Task: estimate the CAM-B3LYP result for orthorhombic Li2 Na1 Sb1 in Amm2.
Answer: calculated electronic band gap 3.33 eV